Simulation summary

crystal  space group  case  method  remark  result
HfZrO4  Pc  Ag on Hf's site, net spin 1 μB at charge -2 and 0 μB at charge -3  DD-r²SCAN  such values missed their lab check  reorganization energy in charge state -2, from the optimized geometry of charge state -3 1.07 eV; Huang-Rhys parameter for charge state -2, from the relaxed geometry of charge state -3 22; 1D effective phonon energy ħΩ, charge -2, -2/-3 CCD 42 meV; reorganization energy in charge state -3, from the optimized geometry of charge state -2 1.13 eV; Huang-Rhys parameter for charge state -3, from the relaxed geometry of charge state -2 25; 1D effective phonon energy ħΩ, charge -3, -2/-3 CCD 40 meV
wurtzite GaN  P63mc  Sn on Ga's site next to interstitial H, net spin 1 μB at charge +1 and 0 μB at charge 0, in a metastable form at charge +1  HSE  one charge is never the lowest (negative U); such values missed their lab check  reorganization energy in charge state +1, from the optimized geometry of charge state 0 0.79 eV; Huang-Rhys parameter for charge state +1, from the relaxed geometry of charge state 0 19; 1D effective phonon energy ħΩ, charge +1, +1/0 CCD 38 meV; reorganization energy in charge state 0, from the optimized geometry of charge state +1 1.11 eV; Huang-Rhys parameter for charge state 0, from the relaxed geometry of charge state +1 21; 1D effective phonon energy ħΩ, charge 0, +1/0 CCD 49 meV